DFT results

r2SCAN meta-GGA gives Nb3Cr [C2/m, No. 12] a shortest distance from Cr to another atom of 2.665 Å.